Within DFT (PBE), the neutral C vacancy in ZrNbC2 [R-3m, No. 166] (cell size N_atoms = 28) is found to have an average outward movement of the atoms coordinating the defect site of 0.095 Å and a largest displacement of a host atom of 0.122 Å.